| Compound | Symmetry | Functional | Remark | Result |
|---|---|---|---|---|
| PbCGe2Si6 | Cm | HSE06 hybrid DFT | doubtful: it includes the strain energy of another functional's geometry | CGeSi3–PbGeSi3 mixing energy (Imm2 endmembers as reference) 79.04 meV per atom |
| ZrTaN3 | Pnma | r2SCAN+D3(BJ)-ATM | doubtful: the gap is so narrow that the bands may be crossed or inverted | calculated band gap 0.14 eV |
| orthorhombic CuRu5WMo | #38 | PET-OMAD-S (machine-learned potential) | - | W2Ru5Cu–Mo2Ru5Cu mixing energy (Amm2 endmembers as reference) 0.576 meV per atom |
| alpha-AuTi | - | DFT-LDA | - | mean density of states in a window of roughly ±0.2 eV centred on E_F 0.543 states/eV per atom; average v_F 4.157 10⁵ m/s |